Relaxed structures from a DFT study of interstitial Ta in SiC (P63mc)

They can include metastable forms and reference structures, such as a clean host or a free molecule. Learned potentials proposed many of the starting structures, and made any amorphous part.

A periodic cell (C48Si48Ta, charge +3, net moment 2 μB), relaxed in DD-RSH-CAM with forces of up to 0.20 eV/Å left:
97
Lattice="0 0 10.0772 9.2335 5.3309 0 0 10.6619 0" pbc="T T T"
C 4.748 2.741 1.819
C 1.538 7.857 1.83
C 7.573 8.065 1.83
C 0.008 0.004 1.891
C 1.532 2.67 1.87
C 3.087 5.309 1.887
C 6.172 5.347 1.886
C 4.593 7.996 1.886
C 9.222 10.641 1.886
C 3.08 10.653 1.87
C 6.142 10.68 1.886
C 7.718 13.333 1.887
Si 3.266 1.886 2.192
Si 9.021 7.212 2.356
Si 1.523 9.538 2.357
Si 7.681 4.435 2.531
Si 1.537 4.461 2.526
Si 4.64 4.481 2.524
Si 3.096 7.066 2.525
Si 6.107 7.109 2.524
Si 4.632 9.762 2.526
Si 7.668 9.81 2.525
Si 6.201 12.439 2.524
Si 9.21 12.396 2.524
Ta 1.596 0.922 3.445
C 4.614 4.44 4.409
C 7.661 4.423 4.416
C 1.533 4.475 4.413
C 3.076 7.103 4.412
C 6.149 7.105 4.411
C 4.642 9.752 4.413
C 7.69 9.775 4.412
C 6.152 12.438 4.409
C 9.228 12.435 4.411
C 3.117 1.799 4.528
C 9.175 7.12 4.46
C 1.52 9.717 4.46
Si 3.09 5.337 5.046
Si 6.139 5.336 5.046
Si 4.616 7.975 5.046
Si 6.167 10.669 5.046
Si 9.215 10.671 5.046
Si 7.691 13.31 5.046
Si 4.66 2.69 5.077
Si 9.121 5.266 5.139
Si 1.536 7.947 5.062
Si 7.65 8.018 5.062
Si 1.534 2.799 5.152
Si 3.191 10.59 5.152
C 4.628 2.672 6.947
C 3.082 5.327 6.924
C 6.155 5.336 6.924
C 1.539 7.984 6.936
C 4.612 7.99 6.924
C 7.683 8.002 6.936
C 6.155 10.667 6.924
C 9.227 10.66 6.924
C 7.699 13.324 6.924
C 1.532 2.678 6.979
C 9.226 5.326 6.969
C 3.086 10.649 6.979
Si 1.538 0.887 7.562
Si 3.096 3.568 7.57
Si 6.176 3.565 7.551
Si 1.539 6.199 7.552
Si 4.617 6.218 7.56
Si 7.676 6.229 7.569
Si 0 8.862 7.569
Si 3.08 8.855 7.572
Si 6.139 8.894 7.552
Si 9.21 8.9 7.571
Si 4.638 11.558 7.57
Si 7.694 11.551 7.56
C 1.539 0.888 9.447
C 6.191 3.574 9.433
C 1.54 6.189 9.437
C 6.13 8.9 9.437
C 3.087 3.553 9.457
C 4.619 6.218 9.455
C 7.694 6.228 9.458
C 0.008 8.88 9.458
C 3.074 8.872 9.456
C 9.22 8.887 9.456
C 4.622 11.558 9.457
C 7.695 11.552 9.455
Si 0 0 10.042
Si 1.531 2.668 10.025
Si 4.663 2.692 9.997
Si 1.538 7.954 10.017
Si 7.657 8.017 10.017
Si 3.077 10.653 10.026
Si 3.083 5.328 10.071
Si 6.157 5.339 10.071
Si 4.612 7.99 10.072
Si 6.157 10.668 10.071
Si 9.226 10.66 10.071
Si 7.703 13.324 10.072

A periodic cell (C48Si48Ta, charge +1, net moment 2 μB), relaxed in DD-RSH-CAM with forces of up to 0.27 eV/Å left:
97
Lattice="0 0 10.0772 9.2335 5.3309 0 0 10.6619 0" pbc="T T T"
Si 3.072 5.321 0.002
Si 6.153 5.331 0.005
Si 4.603 7.981 0.005
Si 6.146 10.659 0.002
Si 9.215 10.655 0.004
Si 7.695 13.322 0.005
C 1.513 7.859 1.845
C 7.563 8.039 1.845
Si 3.18 12.497 1.817
C 4.731 13.391 1.819
C 1.433 2.705 1.863
C 3.067 5.295 1.896
C 6.156 5.33 1.895
C 4.586 7.972 1.894
C 3.061 10.549 1.863
C 9.199 10.645 1.894
C 0.008 10.664 1.91
C 6.121 10.668 1.896
C 7.696 13.325 1.896
Si 9.026 7.21 2.436
Si 1.526 9.541 2.435
Si 1.505 4.448 2.536
Si 4.62 4.442 2.529
Si 3.074 7.059 2.526
Si 6.099 7.091 2.524
Si 4.606 9.739 2.536
Si 7.652 9.792 2.526
Si 6.158 12.439 2.529
Si 9.192 12.396 2.524
Si 7.68 15.095 2.535
Ta 1.753 1.012 3.42
C 4.606 4.427 4.42
C 1.522 4.473 4.426
C 3.071 7.096 4.416
C 6.146 7.096 4.415
C 9.174 7.106 4.446
C 1.509 9.722 4.445
C 4.636 9.742 4.426
C 7.682 9.772 4.416
C 6.139 12.435 4.42
C 9.221 12.434 4.415
C 7.664 15.085 4.42
C 3.105 1.792 4.676
Si 3.08 5.33 5.045
Si 6.14 5.326 5.045
Si 4.612 7.968 5.048
Si 6.157 10.662 5.045
Si 9.209 10.669 5.048
Si 7.684 13.313 5.045
Si 1.532 7.965 5.053
Si 7.665 8.003 5.053
Si 4.642 13.34 5.112
Si 9.159 15.948 5.097
Si 1.527 2.782 5.165
Si 3.174 10.591 5.165
C 3.075 5.324 6.924
C 6.153 5.332 6.927
C 1.533 7.978 6.934
C 4.608 7.98 6.929
C 7.676 7.998 6.934
C 6.15 10.66 6.924
C 9.216 10.659 6.929
C 7.697 13.321 6.927
C 1.511 2.683 7.001
C 3.08 10.626 7
C 4.637 13.337 6.98
C 9.224 15.985 6.95
Si 3.086 3.564 7.576
Si 1.531 6.197 7.556
Si 4.613 6.209 7.565
Si 7.681 6.223 7.567
Si 3.075 8.843 7.584
Si 6.134 8.886 7.556
Si 9.197 8.9 7.584
Si 1.528 11.542 7.566
Si 4.631 11.549 7.577
Si 7.685 11.549 7.566
Si 6.179 14.227 7.565
Si 9.232 14.199 7.567
C 1.529 6.187 9.444
C 6.125 8.889 9.444
C 1.519 11.537 9.444
C 6.195 14.236 9.434
C 3.079 3.563 9.45
C 4.612 6.208 9.461
C 7.689 6.222 9.463
C 0.001 8.876 9.463
C 3.068 8.853 9.458
C 9.202 8.889 9.458
C 4.627 11.544 9.451
C 7.684 11.549 9.461
Si 1.526 2.659 10.04
Si 1.53 7.955 10.04
Si 7.655 8.007 10.04
Si 3.067 10.652 10.041
Si 4.658 13.349 10.003
Si 9.229 15.988 10.071

A periodic cell (C48Si48Ta, net moment 3 μB), relaxed in DD-RSH-CAM with forces of up to 0.34 eV/Å left:
97
Lattice="0 0 10.0772 9.2335 5.3309 0 0 10.6619 0" pbc="T T T"
Si 0.006 0.003 0.015
Si 3.08 5.323 0.013
Si 6.163 5.337 0.017
Si 4.609 7.988 0.017
Si 6.151 10.667 0.013
Si 9.223 10.658 0.017
Si 7.704 13.329 0.018
C 1.521 7.855 1.848
C 7.562 8.05 1.848
C 4.743 13.399 1.838
Si 3.186 1.839 1.88
C 1.429 2.714 1.867
C 3.079 5.3 1.907
C 6.166 5.339 1.906
C 4.594 7.978 1.906
C 3.067 10.542 1.868
C 0.01 10.667 1.926
C 6.131 10.677 1.906
C 9.207 10.65 1.906
C 7.708 13.331 1.906
Si 1.515 4.448 2.55
Si 7.691 4.44 2.547
Si 4.633 4.45 2.544
Si 3.082 7.063 2.537
Si 6.107 7.101 2.537
Si 9.025 7.226 2.452
Si 1.539 9.534 2.453
Si 7.659 9.798 2.537
Si 6.171 12.448 2.544
Si 9.204 12.4 2.537
Si 4.611 9.75 2.55
Ta 1.732 1 3.394
C 4.629 4.449 4.431
C 7.683 4.435 4.432
C 1.539 4.467 4.442
C 0.006 7.104 4.427
C 3.083 7.099 4.426
C 6.155 7.113 4.427
C 9.17 7.136 4.444
C 1.533 9.704 4.443
C 4.638 9.76 4.442
C 7.69 9.782 4.426
C 6.169 12.445 4.431
C 3.139 12.473 4.722
Si 3.094 5.332 5.052
Si 6.158 5.341 5.053
Si 9.195 5.308 5.085
Si 1.548 7.975 5.06
Si 4.618 7.985 5.055
Si 7.68 8.014 5.06
Si 6.165 10.674 5.052
Si 9.226 10.667 5.055
Si 4.655 13.348 5.096
Si 7.705 13.323 5.054
Si 1.57 2.752 5.175
Si 3.169 10.644 5.175
C 3.086 5.328 6.933
C 6.165 5.34 6.938
C 1.542 7.977 6.947
C 4.614 7.987 6.938
C 7.68 8.007 6.946
C 6.158 10.669 6.933
C 9.224 10.663 6.938
C 7.709 13.329 6.938
C 1.512 2.686 7.017
C 3.083 10.627 7.017
C 0.002 10.662 6.95
C 4.655 13.348 6.983
Si 3.096 3.563 7.58
Si 1.54 6.198 7.565
Si 4.622 6.215 7.573
Si 7.695 6.23 7.573
Si 3.08 8.85 7.595
Si 0.01 8.878 7.574
Si 6.139 8.895 7.565
Si 9.204 8.902 7.594
Si 1.536 11.547 7.577
Si 4.635 11.559 7.581
Si 7.694 11.555 7.574
Si 6.188 14.233 7.576
C 6.2 14.24 9.449
C 1.526 0.88 9.457
C 3.086 3.567 9.459
C 1.537 6.189 9.453
C 4.621 6.214 9.471
C 7.699 6.227 9.471
C 0.01 8.883 9.471
C 3.076 8.857 9.469
C 6.129 8.897 9.453
C 9.208 8.896 9.468
C 4.634 11.55 9.459
C 7.693 11.555 9.471
Si 4.656 2.687 10.027
Si 1.538 7.958 10.049
Si 7.661 8.014 10.049
Si 1.534 2.662 10.059
Si 3.073 10.659 10.06
